DFT results

DD-r²SCAN gives Cu_Mg in rock salt MgO (in its lowest form at each charge) (remark: the supercell may bias an open shell's anisotropy; not checked against measurements) an elastic dipole P at charge +1, Fermi level at the valence band maximum, with Pij = P δij (positive for expansion of the host) of -2.0 eV. DFT-r2SCAN gives Re_Au in Au (space group Fm-3m, No. 225) (remark: the same calculation in PBEsol missed its lab check) a triply degenerate eigenvalue of the elastic dipole tensor (> 0 for dilatation of the crystal) of -1.5 eV. RPBE predicts that Sb_Al in fcc Al (remark: the same calculation in PBEsol missed its lab check) has a triply degenerate eigenvalue of the elastic dipole tensor (> 0 for dilatation of the crystal) of 6.4 eV. DD-r²SCAN predicts that Pt_Si in Si-I (in its lowest form at each charge) has an elastic dipole P at charge +2, Fermi level at the valence band maximum, with Pij = P δij (positive for expansion of the host) of -0.5 eV. DFT-PBEsol predicts that Zn_Ti in rock salt TiC (remark: not checked against measurements) has a triply degenerate eigenvalue of the elastic dipole tensor (> 0 for dilatation of the crystal) of 2.9 eV. RPBE gives C_i in face-centered cubic Ir (in the lowest form on its migration path) (remark: the same calculation in PBEsol missed its lab check) a triply degenerate eigenvalue of the elastic dipole tensor (> 0 for dilatation of the crystal) of 17.4 eV. DFT-r2SCAN predicts that vanadium at an interstitial site in zinc blende Si0.5Ge0.5 (space group F-43m, No. 216) (an ordered alloy, in the lowest form on its migration path) (remark: not checked against measurements) has an elastic dipole P at charge +2, Fermi level at the valence band maximum, with Pij = P δij (positive for expansion of the host) of 5.5 eV. DFT-r2SCAN gives Zr_W in bcc W (remark: the same calculation in PBEsol missed its lab check) a triply degenerate eigenvalue of the elastic dipole tensor (> 0 for dilatation of the crystal) of 8.4 eV. DFT-PBEsol gives Ir_Ni in fluorite-type NiSi2 (remark: not checked against measurements) a triply degenerate eigenvalue of the elastic dipole tensor (> 0 for dilatation of the crystal) of 5.7 eV. DFT-HSE06 predicts that Ge_Al in zinc blende AlAs (space group F-43m, No. 216) (in its lowest form at each charge) (remark: not checked against measurements) has an elastic dipole P at charge +1, Fermi level at the valence band maximum, with Pij = P δij (positive for expansion of the host) of 0.0 eV. DD-r²SCAN gives B_As in cubic GaAs (in its lowest form at each charge) an elastic dipole P at charge -2, Fermi level at the valence band maximum, with Pij = P δij (positive for expansion of the host) of -8.1 eV. DFT-PBEsol gives Sc_Al in B2 AlNi (space group Pm-3m, No. 221) (remark: not checked against measurements) a triply degenerate eigenvalue of the elastic dipole tensor (> 0 for dilatation of the crystal) of 7.4 eV. DFT-PBEsol gives the Mn_Ta-V_Ta associate in α-Ta (in the lowest form on its migration path) (remark: this method missed its lab check) a triply degenerate eigenvalue of the elastic dipole tensor (> 0 for dilatation of the crystal) of -20.0 eV. DFT-PBEsol gives Sc on Ru's site in B2 RuAl (space group Pm-3m) (remark: not checked against measurements) a triply degenerate eigenvalue of the elastic dipole tensor (> 0 for dilatation of the crystal) of 11.4 eV. DFT-PBEsol gives Mg_i in 3C-SiC (space group F-43m, No. 216) (in the lowest form on its migration path) (remark: not checked against measurements) an elastic dipole P at charge +2, Fermi level at the valence band maximum, with Pij = P δij (positive for expansion of the host) of 18.8 eV. RPBE predicts that In_Rh in face-centered cubic Rh (remark: the same calculation in PBEsol missed its lab check) has a triply degenerate eigenvalue of the elastic dipole tensor (> 0 for dilatation of the crystal) of 8.9 eV. DFT-PBEsol gives P on Ti's site in rock-salt TiN (space group Fm-3m) (remark: not checked against measurements) a triply degenerate eigenvalue of the elastic dipole tensor (> 0 for dilatation of the crystal) of -3.5 eV. DFT-HSE06 predicts that F_i in zinc blende GaP (in the lowest form on its migration path) (remark: not checked against measurements) has an elastic dipole P at charge -1, Fermi level at the valence band maximum, with Pij = P δij (positive for expansion of the host) of 3.5 eV. DFT-PBEsol predicts that Li_Mo in body-centered cubic Mo (remark: this method missed its lab check) has a triply degenerate eigenvalue of the elastic dipole tensor (> 0 for dilatation of the crystal) of -5.0 eV. DD-r²SCAN gives W_C in diamond (C) (in its lowest form at each charge) an isotropic elastic dipole in charge state 0 (positive for lattice expansion) of 44.7 eV. DFT-PBEsol predicts that W_Zr in rock salt ZrN (space group Fm-3m, No. 225) (remark: not checked against measurements) has a triply degenerate eigenvalue of the elastic dipole tensor (> 0 for dilatation of the crystal) of -7.4 eV. RPBE gives F_i in fcc Cu (in the lowest form on its migration path) (remark: the same calculation in PBEsol missed its lab check) a triply degenerate eigenvalue of the elastic dipole tensor (> 0 for dilatation of the crystal) of 14.3 eV. DFT-r2SCAN gives Cd_Co in CaF2-type CoSi2 (remark: not checked against measurements) a triply degenerate eigenvalue of the elastic dipole tensor (> 0 for dilatation of the crystal) of 19.7 eV. RPBE gives Ti_Sc in L12 ScAl3 (remark: not checked against measurements) a triply degenerate eigenvalue of the elastic dipole tensor (> 0 for dilatation of the crystal) of -3.6 eV.